Calculated properties

Task: estimate the PET-OMAD-S (machine-learned potential) result for LaSc$_{3}$Ge$_{4}$Si$_{4}$ in No. 21 (remark: doubtful: the cell and its end members may not have kept one structure).
Answer: LaGeSi–ScGeSi mixing energy (I$\bar{4}$m2 endmembers as reference) 23.23 meV/atom